| compound | symmetry | functional | polycrystalline shear modulus in the Voigt-Reuss-Hill approximation [GPa] | modulus of elasticity (Hill average) [GPa] | largest normal-mode wavenumber at the simulation cell's Brillouin-zone center [cm⁻¹] | Voigt-Reuss-Hill Poisson ratio ν_VRH | longitudinal acoustic velocity (polycrystalline average) [km/s] | polycrystalline transverse sound velocity [km/s] |
|---|---|---|---|---|---|---|---|---|
| La2PTe | #59 | PET-OMAD-S (machine-learned potential) | 25.94 | 68.43 | 242.7 | 0.319 | 4.006 | 2.066 |
| Ga2ScAl3N4P2 | #8 | PET-OMAD-S (machine-learned potential) | 50.24 | 132.8 | 695.9 | 0.322 | 7.177 | 3.681 |